{"compound": "LaY7O12", "space_group": "C2/c", "system": "(110) slab, top layer YO2, then Y2O2, YO2 and O, from the bulk band edges", "method": "DFT-r2SCAN", "E_vac − E_CBM [eV]": 0.47}
{"compound": "MgIn2O4", "space_group": "P4_122", "system": "(001) slab, top layer a half layer of In, then O, MgInO3, In, MgInO3, O, In and MgInO4, from the bulk band edges", "method": "DFT-HSE06", "E_vac − E_CBM [eV]": 4.05}
{"compound": "Ruddlesden-Popper SrLa2Al2O7", "system": "(101) slab, top layer O, then La, from the bulk band edges", "method": "DFT-r2SCAN", "E_vac − E_CBM [eV]": 0.88}
{"compound": "Sr2SnO4", "space_group": "P4_2/ncm", "system": "(110) slab, top layer Sr2SnO4, then O, from the bulk band edges", "method": "DFT-r2SCAN", "E_vac − E_CBM [eV]": 1.33}